First-principles data

Formula, Symmetry, System, Method, Remark, Total spin magnetic moment of the cell [μ_B], Maximum atom-resolved spin moment [μ_B]
CoI2O6, "P2_1, #4", "O-site P (site 1 of 6), 1 in 24", r2SCAN+rVV10, -, 11, 2.627
TiMgF6, "R-3, #148", "Ti-site Sb, 1 in 4", WC, -, 1, 0.294
Na2H4BO4Cl, P4/nmm, "Te substituting for Cl, 1 in 4", LDA, -, 0.999, 0.407
PdZrBa2O6, "Fm-3m, #225", "Zr-site Ta, 1 in 4", WC, doubtful, 0.107, 0.023
Y4N2STe2, C2/m, "neutral Te vacancy, 27-atom cell", GGA-PBEsol, "doubtful: the moment doesn't fit the electron count, so bands are partly filled on this k-mesh", 0.673, 0.030
MoNa3Cl6, "P-31c, #163", "Mo-site vanadium, 1 in 4", r2SCAN+rVV10, -, 11, 2.282
Ga4Al3N3P4, Cm, "neutral N vacancy (next to 1 Al and 3 Ga), 42-atom cell", r2SCAN+D4, doubtful, 0.093, 0.013
HgNaSe, "C2/m, #12", "neutral Na antisite on the Hg site, 24-atom cell", GGA-PBEsol, -, 1, 0.261
Ga2Al2P3Sb, P3m1, "Ge substituting for Al (next to 3 P and 1 Sb), 12.5% Ge", SOGGA, doubtful, 0.206, 0.029
H6CdI2C2N2O2, "P-1, #2", "C-site P, 1 in 4", r2SCAN+D3(BJ), -, 1, 0.235
Cd5PbS3Se3, "Cm, #8", "neutral Cd vacancy (site 3 of 5), 36-atom cell", r²SCAN, -, 2, 0.281
AuLi5O4, "C2/m, #12", "O-site P, 1 in 16", optB88-vdW, -, 1, 0.594